PET-OMAD-S (machine-learned potential) predicts that La2CSe (P63/mmc) has a B_0 of 81 GPa.